DFT results

We ran r²SCAN+rVV10//rev-vdW-DF2 on Hf(NH3)CpCl2 adsorbed on Hf/N-terminated HfN(100) (remark: the same calculation in rev-vdW-DF2 missed its lab check; the program warned about an electronic state; some starts fell apart, so it may be short-lived) and found that its formation energy referenced to solid Hf and gas-phase CH₄, HCl, NH₃ and H₂ is -1.02 eV.

We ran RPBE//rev-vdW-DF2 on CHCHO/Ru(101̄5) (remark: the same calculation in rev-vdW-DF2 missed its lab check) and found that its formation energy taking CH₄(g), H₂O(g) and H₂(g) as reference states is 2.74 eV.

When substitutional F on the O site in amorphous In-Ga-O (In:Ga = 2:1) (O site with In nearest neighbors at 2.12, 2.15, 2.24 and 2.26 Å before doping, EC − EF = 0, energies referred to ½F₂ and ½O₂) is calculated with HSE06 (remark: a learned potential made the glass; not checked against measurements; one site in one model), the formation energy in charge state +1 is -1.09 eV and the formation energy in charge state -1 is 1.00 eV.

When tailed-C7 adsorbed on Ir(211) (tailed-C7: a ring of six bare carbon atoms with a seventh on it) is calculated with RPBE//rev-vdW-DF2 (remark: the same calculation in rev-vdW-DF2 missed its lab check), the formation energy with CH₄(g) and H₂(g) as reference states is 13.98 eV.

We ran RPBE//rev-vdW-DF2 on atomic Ni adsorbed on Al/Ni-terminated NiAl(110) precovered with 4.3 CN per nm² (slab cell with a surface area of 0.94 nm²) (remark: the same calculation in rev-vdW-DF2 missed its lab check on clean surfaces; the search may have missed a lower arrangement of the layer) and found that its ΔEf (reference: Ni(s)) is -0.32 eV and its ΔΔE_ads vs. clean surface (positive = weaker binding) is -1.19 eV.

When cyclo-CCCHCHCH/NiSi(111) (Ni/Si termination) is calculated with rev-vdW-DF2 (remark: this method missed its lab check), the formation energy with CH₄(g) and H₂(g) as reference states is 5.33 eV.

When N on O's site in amorphous InGaZnO4 of low density (4.75 g/cm³) (at an O site originally bonded to Zn at 2.06 Å, In at 2.07 Å, In at 2.09 Å, Fermi level at the conduction band minimum, against ½N2 and ½O2) is calculated with HSE06 (remark: a learned potential made the glass; not checked against measurements, and a related check on crystals missed; a single hole may be bound too weakly; one site in one model), the formation energy in charge state 0 is 4.19 eV.

We ran optB88-vdW//rev-vdW-DF2 on cyclo-CH₂CH₂CH₂CH₂CH/CoAl(110) (Al/Co termination) (remark: the same calculation in rev-vdW-DF2 missed its lab check) and found that its formation energy with CH₄(g) and H₂(g) as reference states is 3.71 eV.

When interstitial O in amorphous In-Ga-Zn oxide (In:Ga:Zn = 2:1:2) (at a site where it rests at charge 0 as a peroxide ion, with O bonded to Ga at 1.93 Å, In at 2.32 Å, In at 2.50 Å, and O bonded to Ga at 1.99 Å, Zn at 2.05 Å, Fermi level at the conduction band minimum, against ½O2) is calculated with HISS (remark: a learned potential made the glass; not checked against measurements, and a related check on crystals missed; a single hole may be bound too weakly; one site in one model; includes a lasting rearrangement of the glass), the formation energy in charge state -1 is 0.19 eV.

We ran rev-vdW-DF2 on CH₃CNC/Rh(111) (remark: this method missed its lab check) and found that its formation energy taking CH₄(g), NH₃(g) and H₂(g) as reference states is 3.75 eV.

When c-CH₂CH₂CHCHCH/Mo(321) is calculated with RPBE//rev-vdW-DF2 (remark: the same calculation in rev-vdW-DF2 missed its lab check), the formation energy with CH₄(g) and H₂(g) as reference states is 4.69 eV.

We ran r²SCAN on interstitial F in amorphous In-Ga-Zn oxide (In:Ga:Zn = 3:1:1) (mean over sites, Fermi level at the conduction band minimum, against ½F2) (remark: a learned potential made the glass; not checked against measurements) and found that its formation energy in charge state -1 is -2.89 eV.

We ran r²SCAN on hydrogen interstitial near the heterointerface of an amorphous HfO₂ film on amorphous InGaZnO₄ (d = 5.2 Å from interface 1 into a-HfO₂, bonding: 1 O (q = +1), 2 Hf (q = -1), EF = VBM of a-InGaZnO₄, reference: molecular H₂) (remark: one site in one model; not checked against measurements) and found that its defect formation energy in charge state +1 is -3.02 eV.

When O_i defect in amorphous In-Ga-Zn oxide, cation ratio In:Ga:Zn = 4:1:1 (site geometry at q = 0: peroxide, O(1)–Zn 2.04 Å, O(1)–In 2.20, 2.46 Å, O(2)–In 2.10, 2.35 Å, EF = EC, ½O₂ reference) is calculated with DD-PBE0 (remark: a learned potential made the glass; not checked against measurements, and a related check on crystals missed; a single hole may be bound too weakly; one site in one model), the formation energy in charge state -1 is 0.44 eV.

When SiCl3 adsorbed on Si-terminated TiSi(210) (axes b < c < a) is calculated with rev-vdW-DF2 (remark: this method missed its lab check), the formation energy taking HCl(g), SiH₄(g) and H₂(g) as reference states is -4.01 eV.

We ran r²SCAN+rVV10//rev-vdW-DF2 on surface-bound O atom on Al-terminated RuAl(100) (remark: the same calculation in rev-vdW-DF2 missed its lab check) and found that its formation energy with H₂O(g) and H₂(g) as reference states is -0.95 eV.

When CH₃CC adspecies on the Al termination of CuAl₂(001) (theta phase) is calculated with optB88-vdW//rev-vdW-DF2 (remark: the same calculation in rev-vdW-DF2 missed its lab check; the surface itself rearranges), the formation energy with CH₄(g) and H₂(g) as reference states is 3.50 eV.

We ran optB88-vdW//rev-vdW-DF2 on atomic H adsorbed on Si-terminated tetragonal MoSi2(112) precovered with 4.0 N(CH3)2 per nm² (1.24 nm² cell) (remark: the same calculation in rev-vdW-DF2 missed its lab check on clean surfaces) and found that its formation energy E_f with respect to gaseous H₂ is -0.38 eV and its ΔΔE_ads vs. clean surface (positive = weaker binding) is 0.16 eV.

We ran optB88-vdW//rev-vdW-DF2 on SiBr₃ on Si-terminated HfSi(210) (b < c < a setting) (remark: the same calculation in rev-vdW-DF2 missed its lab check) and found that its formation energy taking HBr(g), SiH₄(g) and H₂(g) as reference states is -4.64 eV.

We ran HSE06 (relaxed in HSE06) on F on O's site in amorphous In-Zn oxide (In:Zn = 1:1) (at an O site originally bonded to In at 2.10 Å, In at 2.14 Å, In at 2.17 Å, In at 2.18 Å, Fermi level at the conduction band minimum, against ½F2 and ½O2) (remark: a learned potential made the glass; not checked against measurements; one site in one model) and found that its formation energy in charge state +1 is -1.03 eV and its formation energy in charge state -1 is 1.35 eV.

When CH3C(CH2)NC(CH3)NC(CH2)CH2 adsorbed on Cu(111) is calculated with RPBE//rev-vdW-DF2 (remark: the same calculation in rev-vdW-DF2 missed its lab check), the formation energy taking CH₄(g), NH₃(g) and H₂(g) as reference states is 12.16 eV.

We ran RPBE//rev-vdW-DF2 on adsorbed cyclo[C(CH₃)(SiI₂)CHCHCHCH] on the Si-terminated PtSi(011) surface (axes b < a < c) (remark: the same calculation in rev-vdW-DF2 missed its lab check) and found that its formation energy relative to CH₄(g), SiH₄(g), HI(g) and H₂(g) is 5.49 eV.

When near-interface oxygen vacancy in a-SiO₂/a-InGaZnO₄ (1.3 Å deep in a-InGaZnO₄ from interface 1, bonded to 1 Ga and 2 In, for EF at the valence band edge of a-InGaZnO₄ and O₂ molecules as the reservoir) is calculated with HSE06 (remark: one site in one model; not converged with the cell's size; not checked against measurements), the defect formation energy in charge state 0 is 3.62 eV.

We ran HISS on N on O's site in amorphous In-Ga-Zn oxide (In:Ga:Zn = 2:2:1) (mean over sites, Fermi level at the conduction band minimum, against ½N2 and ½O2) (remark: a learned potential made the glass; not checked against measurements, and a related check on crystals missed) and found that its formation energy in charge state +1 is 6.27 eV and its formation energy in charge state -1 is 3.74 eV.

We ran HISS on O at an interstitial site in a-Ga₂O₃ (site that forms a peroxide in charge state 0, with O–Ga bond lengths of 2.07 and 2.08 Å for one O and 1.92 and 1.96 Å for the other, EF at the CBM, referenced to ½O₂) (remark: a learned potential made the glass; not checked against measurements, and a related check on crystals missed; one site in one model) and found that its formation energy in charge state 0 is 0.73 eV and its formation energy in charge state -2 is -3.30 eV.

When one added water molecule (whole or as two hydroxyls) in amorphous In-Zn oxide (In:Zn = 1:3) (at a site beside a void where it rests at charge 0 as two hydroxyls, with O bonded to Zn at 1.95 Å, Zn at 2.09 Å, Zn at 2.13 Å, and O bonded to Zn at 2.01 Å, In at 2.19 Å, Zn at 2.46 Å, Fermi level at the conduction band minimum, against water vapour) is calculated with r²SCAN (remark: a learned potential made the glass; not checked against measurements, and a related check on crystals missed; without dispersion; one site in one model; includes a lasting rearrangement of the glass), the formation energy in charge state 0 is -0.87 eV.

We ran r²SCAN on N occupying the oxygen site in amorphous 1:4:1 In-Ga-Zn oxide (in place of an O atom that had three Ga neighbors at 1.88, 1.89 and 2.00 Å, Fermi level at the bottom of the conduction band, with 1/2 N₂ and 1/2 O₂ as references) (remark: a learned potential made the glass; not checked against measurements, and a related check on crystals missed; one site in one model; may include the glass's own relaxation) and found that its formation energy in charge state -1 is 3.59 eV.

When substitutional N on the O site in amorphous In-Ga-O (In:Ga = 3:1) (EF at CBM, vs. ½N₂ and ½O₂, original O-site coordination: 1 Ga (2.01 Å) + 3 In (2.07, 2.08, 2.28 Å)) is calculated with r²SCAN (remark: a learned potential made the glass; not checked against measurements, and a related check on crystals missed; one site in one model), the formation energy in charge state +1 is 5.02 eV and the formation energy in charge state -1 is 4.17 eV.

When P-on-In defect near the interface of Al₂O₃ on an In-terminated InP(001) substrate (0.9 Å into the InP from interface 1, the upper cation-terminated (001) face of InP against Al2O3, at a site bonded to 3 O + 2 P, Fermi level at the VBM of InP, against black P and tetragonal In) is calculated with HSE06 (remark: one site in one model; a charge may be bound only by the small cell; a hybrid's energy for a metal is a doubtful reference; not checked against measurements), the defect formation energy in charge state -2 is 5.36 eV.

When F_i defect in amorphous In-Ga-Zn oxide, cation ratio In:Ga:Zn = 1:1:2 (site of a threefold-coordinated fluoride anion at charge -1, F bound to Ga at 1.95 Å and In at 2.38 and 2.39 Å, EF at the bottom of the conduction band, with respect to ½F₂) is calculated with HSE06 (remark: a learned potential made the glass; not checked against measurements; one site in one model), the formation energy in charge state -1 is -3.13 eV.

When Cl_i defect in amorphous In-Ga-Zn oxide, cation ratio In:Ga:Zn = 3:2:1 (at a site where it rests at charge -1 as a chloride ion, with Cl bonded to In at 2.56 Å, Zn at 2.64 Å, In at 2.94 Å, Fermi level at the conduction band minimum, against ½Cl2) is calculated with HSE06 (relaxed in HSE06) (remark: a learned potential made the glass; not checked against measurements; one site in one model), the formation energy in charge state -1 is -0.65 eV.

When a Ge vacancy close to the interface of a Si₀.₇₅Ge₀.₂₅ epilayer pseudomorphically strained to Si(001) (3.4 Å into the Si0.75Ge0.25 from interface 1, at a site bonded to 2 Ge + 2 Si, Fermi level at the VBM of Si0.75Ge0.25, against Ge) is calculated with HSE06 (remark: one site in one model; not checked against measurements), the defect formation energy in charge state +2 is 3.84 eV and the defect formation energy in charge state +1 is 3.70 eV.